Formula  Space group  Case  Functional  Remark  Result
δ-TiN  -  defect pair of arsenic replacing nitrogen and a vacancy on the nitrogen sublattice, at the energy minimum of the migration path  r2SCAN meta-GGA  a rival form or path lies close; not checked against measurements  P_min, lowest principal value of the elastic dipole tensor Pij (P > 0 for expansion) 24.3 eV; median of the three elastic dipole tensor eigenvalues (positive when the crystal tends to expand) 27.0 eV; highest principal component of the elastic dipole tensor, P_max (positive for expansion of the host) 29.9 eV
monoclinic ZrO₂  P2₁/c, monoclinic  strontium replacing zirconium, global-minimum configuration found for each charge state  DD-r2SCAN  not checked against measurements  min eig(Pij), elastic dipole tensor, q = -2, EF − E_VBM = 0 (positive for expansion) 11.2 eV; elastic dipole P_mid (intermediate eigenvalue, positive for outward expansion of the crystal), charge -2, EF = VBM 18.1 eV; P1 in the -2 charge state for EF = Ev (elastic dipole principal values ordered P1 ≥ P2 ≥ P3, positive for dilatation of the crystal) 25.9 eV
m-HfO₂  -  defect pair of interstitial fluorine and interstitial hydrogen, global-minimum configuration found for each charge state  DD-r2SCAN  the supercell may bias an open shell's anisotropy; not checked against measurements  min eig(Pij), elastic dipole tensor, q = +1, EF − E_VBM = 0 (positive for expansion) -1.0 eV; elastic dipole P_mid (intermediate eigenvalue, positive for outward expansion of the crystal), charge +1, EF = VBM 3.2 eV; P1 in the +1 charge state for EF = Ev (elastic dipole principal values ordered P1 ≥ P2 ≥ P3, positive for dilatation of the crystal) 9.5 eV
diamond cubic Si  Fd3̄m, cubic  aluminum–vacancy pair, at the energy minimum of the migration path  DFT (PBEsol)  the same calculation in r2SCAN missed its lab check  lowest principal elastic dipole moment at charge 0 (positive sign: defect expands the lattice) -20.8 eV; median of the three elastic dipole tensor eigenvalues for the defect with charge 0 (positive when the crystal tends to expand) -12.5 eV; elastic dipole tensor, max. principal value (q = 0, > 0 for expansion) -6.8 eV
ZrSiO₄  I4₁/amd, tetragonal  defect pair of a vacancy on the silicon sublattice and interstitial hydrogen, global-minimum configuration found for each charge state  DD-r2SCAN  not checked against measurements  min eig(Pij), elastic dipole tensor, q = -3, EF − E_VBM = 0 (positive for expansion) 10.6 eV; elastic dipole P_mid (intermediate eigenvalue, positive for outward expansion of the crystal), charge -3, EF = VBM 12.3 eV; P1 in the -3 charge state for EF = Ev (elastic dipole principal values ordered P1 ≥ P2 ≥ P3, positive for dilatation of the crystal) 21.2 eV
zinc-blende SiGe  F-43m  B on Ge's site next to interstitial H, an ordered alloy, in its lowest form at each charge  HSE06 hybrid DFT  the pair may not be bound; not checked against measurements  min eig(Pij), elastic dipole tensor, q = -2, EF − E_VBM = 0 (positive for expansion) -11.3 eV; elastic dipole P_mid (intermediate eigenvalue, positive for outward expansion of the crystal), charge -2, EF = VBM -10.4 eV; P1 in the -2 charge state for EF = Ev (elastic dipole principal values ordered P1 ≥ P2 ≥ P3, positive for dilatation of the crystal) -9.8 eV
wurtzite AlN  P63mc  Hf on Al's site next to a vacancy of Al, in its lowest form at each charge  DD-r2SCAN  not checked against measurements  min eig(Pij), elastic dipole tensor, q = -2, EF − E_VBM = 0 (positive for expansion) -12.4 eV; elastic dipole P_mid (intermediate eigenvalue, positive for outward expansion of the crystal), charge -2, EF = VBM 28.5 eV; P1 in the -2 charge state for EF = Ev (elastic dipole principal values ordered P1 ≥ P2 ≥ P3, positive for dilatation of the crystal) 31.6 eV
wurtzite GaN  P6₃mc, hexagonal  interstitial beryllium, global-minimum configuration found for each charge state  HSE06 hybrid DFT  not checked against measurements  min eig(Pij), elastic dipole tensor, q = +2, EF − E_VBM = 0 (positive for expansion) 8.4 eV; elastic dipole P_mid (intermediate eigenvalue, positive for outward expansion of the crystal), charge +2, EF = VBM 8.4 eV; P1 in the +2 charge state for EF = Ev (elastic dipole principal values ordered P1 ≥ P2 ≥ P3, positive for dilatation of the crystal) 9.6 eV
ZnGaInO₄  P2/m, monoclinic  chromium replacing gallium, cation-ordered phase, lowest-total-energy configuration at each defect charge  HSE06 hybrid DFT  the supercell may bias an open shell's anisotropy; not checked against measurements  lowest principal elastic dipole moment at charge 0 (positive sign: defect expands the lattice) -0.6 eV; median of the three elastic dipole tensor eigenvalues for the defect with charge 0 (positive when the crystal tends to expand) -0.2 eV; elastic dipole tensor, max. principal value (q = 0, > 0 for expansion) 4.3 eV
beta-SiC  -  defect pair of boron replacing silicon and boron replacing silicon, global-minimum configuration found for each charge state  HSE06 hybrid DFT  not checked against measurements  min eig(Pij), elastic dipole tensor, q = -1, EF − E_VBM = 0 (positive for expansion) -18.1 eV; elastic dipole P_mid (intermediate eigenvalue, positive for outward expansion of the crystal), charge -1, EF = VBM -17.4 eV; P1 in the -1 charge state for EF = Ev (elastic dipole principal values ordered P1 ≥ P2 ≥ P3, positive for dilatation of the crystal) -8.9 eV
bixbyite In₂O₃  -  oxygen divacancy, global-minimum configuration found for each charge state  DD-r2SCAN  the pair may not be bound; not checked against measurements  min eig(Pij), elastic dipole tensor, q = +4, EF − E_VBM = 0 (positive for expansion) 7.0 eV; elastic dipole P_mid (intermediate eigenvalue, positive for outward expansion of the crystal), charge +4, EF = VBM 11.7 eV; P1 in the +4 charge state for EF = Ev (elastic dipole principal values ordered P1 ≥ P2 ≥ P3, positive for dilatation of the crystal) 15.5 eV
HfSiO₄  I4₁/amd, tetragonal  yttrium replacing hafnium, global-minimum configuration found for each charge state  HSE06 hybrid DFT  not checked against measurements  min eig(Pij), elastic dipole tensor, q = -1, EF − E_VBM = 0 (positive for expansion) 12.9 eV; elastic dipole P_mid (intermediate eigenvalue, positive for outward expansion of the crystal), charge -1, EF = VBM 12.9 eV; P1 in the -1 charge state for EF = Ev (elastic dipole principal values ordered P1 ≥ P2 ≥ P3, positive for dilatation of the crystal) 13.6 eV
rutile GeO₂  P4₂/mnm, tetragonal  zirconium replacing germanium, global-minimum configuration found for each charge state  r2SCAN meta-GGA  not checked against measurements  lowest principal elastic dipole moment at charge 0 (positive sign: defect expands the lattice) 11.0 eV; median of the three elastic dipole tensor eigenvalues for the defect with charge 0 (positive when the crystal tends to expand) 19.4 eV; elastic dipole tensor, max. principal value (q = 0, > 0 for expansion) 22.9 eV
alpha-quartz SiO₂  -  cadmium replacing silicon, global-minimum configuration found for each charge state  HSEsol  not checked against measurements  min eig(Pij), elastic dipole tensor, q = -2, EF − E_VBM = 0 (positive for expansion) 0.3 eV; elastic dipole P_mid (intermediate eigenvalue, positive for outward expansion of the crystal), charge -2, EF = VBM 1.7 eV; P1 in the -2 charge state for EF = Ev (elastic dipole principal values ordered P1 ≥ P2 ≥ P3, positive for dilatation of the crystal) 10.3 eV
α-Al2O3  R-3c  vacancy of Al, in its lowest form at each charge  HSE06 hybrid DFT  the supercell may bias an open shell's anisotropy; not checked against measurements  min eig(Pij), elastic dipole tensor, q = -1, EF − E_VBM = 0 (positive for expansion) 5.2 eV; elastic dipole P_mid (intermediate eigenvalue, positive for outward expansion of the crystal), charge -1, EF = VBM 7.9 eV; P1 in the -1 charge state for EF = Ev (elastic dipole principal values ordered P1 ≥ P2 ≥ P3, positive for dilatation of the crystal) 10.3 eV
MgO  Fm-3m  F on O's site next to Na on Mg's site, in its lowest form at each charge  DD-r2SCAN  not checked against measurements  lowest principal elastic dipole moment at charge 0 (positive sign: defect expands the lattice) 4.1 eV; median of the three elastic dipole tensor eigenvalues for the defect with charge 0 (positive when the crystal tends to expand) 6.6 eV; elastic dipole tensor, max. principal value (q = 0, > 0 for expansion) 6.6 eV